DFT results

vacancy-compensated Y-doped zinc-blende Zn0.67Mg0.33O (Y on 8.33% and vacancies on 4.17% of cation sites), fully relaxed, single Zn26Mg16Y4O48 SQS / DFT (PBEsol) (remark: not checked against measurements) / energy relative to the wurtzite phase: 24.9 meV per formula unit
CCOH* dissociation to CCO* + H* at the (211) surface of rhodium / harmonic transition-state theory on r²SCAN+rVV10//rev-vdW-DF2 (remark: the same calculation in rev-vdW-DF2 missed its lab check on barriers; the slab's lower magnetic state isn't used) / log10 of the forward rate constant in s⁻¹ (200 °C): 2.8 / log10 of the forward rate constant in s⁻¹ (300 °C): 4.7 / log10 of the forward rate constant in s⁻¹ (400 °C): 6.0 / log10 of the backward rate constant in s⁻¹ (300 °C, per site at unit coverages): 1.3
HBr-covered AlN(10-10) (3.2 HBr/nm², initially bare), reaction HBr(g) → HBr(surface, split or whole), 0.93 nm² surface cell / rev-vdW-DF2//r²SCAN+rVV10 (remark: not checked against measurements) / mean reaction energy (from zero up to this coverage): -3.32 eV / mean reaction energy (from 2.2 per nm² up to this coverage): -3.07 eV
gaseous SnCl3(py), name: trichloro(pyridine)tin / ωB97M-V//ωB97X-D3(BJ) (remark: not checked against measurements) / adiabatic electron affinity (the anion is in loosely held pieces): 3.65 eV